With MS0, we obtain for tetragonal AcLa2O4Br [P4/mmm] a computed bandgap of 3.44 eV.
With HSE06, we obtain for the (001) surface plane of tetragonal Ta2WO6 [P4_2/mnm] (12.7 Å thick) a computed bandgap of 0.00 eV.
Calculations on HfZrB4 [P6/mmm] with HSE06 yield a computed bandgap of 0.00 eV.
With r²SCAN, we obtain for the (001) surface plane of orthorhombic TiV3 [Cmcm] (4.2 Å thick) a computed bandgap of 0.00 eV.
Calculations on the (100) surface plane of tetragonal RbMnSe2 [I-4m2] (7.9 Å thick) with HSE06 yield a computed bandgap of 0.00 eV.
With HISS+SOC, we obtain for the (100) surface plane of orthorhombic CdHg2S3 [Cmc2_1] (12.4 Å thick) a computed bandgap of 2.38 eV.
With PBEsol, we obtain for the (100) surface plane of tetragonal Ag2HgGeSe4 [I-42m] (5.9 Å thick) a computed bandgap of 1.13 eV.
Calculations on the (100) surface plane of tetragonal CoPt8 [I4/mmm] (8.2 Å thick) with vdW-DF2 yield a computed bandgap of 0.00 eV.
Calculations on the (100) surface plane of monoclinic PdAu2Zn6 [C2/m] (8.3 Å thick) with HSE06 yield a computed bandgap of 0.00 eV.
Calculations on orthorhombic ZrAu3 [Pmmn] with r²SCAN yield a computed bandgap of 0.00 eV.
With HSE06, we obtain for the (001) surface plane of triclinic Ti4Ir3 [P-1] (11.7 Å thick) a computed bandgap of 0.00 eV.
Calculations on the (100) surface plane of tetragonal Ti2CuH2 [I4/mmm] (6.2 Å thick) with HSE06 yield a computed bandgap of 0.00 eV.